Simulation summary

Q: What does vdW-DF3-opt2 give for SrMg2Y [P4/mmm]?
A: The enthalpy of formation is -0.07 eV/atom.

Task: estimate the MACE-MPA-0+D3(BJ) (machine-learned potential) result for Ba2 O3 Sr2 [Cmm2].
Answer: polycrystalline transverse sound velocity 1.475 km s⁻¹ and Θ_D (elastic) 160.9 K